| Compound | Space group | Functional | Result |
|---|---|---|---|
| Cd$_{8}$SbAsP$_{2}$I$_{4}$ | P-4 | r²SCAN+rVV10 | ρ 5.18 g/cm3; ΔE vs. competing phases 28 meV atom⁻¹; cohesive energy E$_{c}$ 2.16 eV per atom |
| AlSiSe | R-3m | r²SCAN+D4 | ρ 3.16 g/cm3; ΔE vs. competing phases -21 meV atom⁻¹ |